Task: estimate the r²SCAN result for an O vacancy with added 2 F near the interface of amorphous Al2O3 on amorphous InGaZn4O7 (0.2 Å into the amorphous Al2O3 from interface 1) (remark: one site in one model; a nearby site is lower; a lower state of another sort isn't counted; a lower structure may be missing; not checked against measurements).
Answer: binding energy, positive = bound, referenced to 2 separate F interstitial atoms 7.0 Å into the amorphous InGaZn4O7, at EF = EV(a-InGaZn4O7) 0.85 eV, dissociation energy into 2 separate interstitial F atoms 7.0 Å into amorphous InGaZn4O7 (positive if bound), Fermi level at midgap in amorphous InGaZn4O7 0.85 eV and Eb (positive = bound) vs. 2 isolated interstitial F atoms 7.0 Å into a-InGaZn4O7, EF at the CBM of a-InGaZn4O7 0.85 eV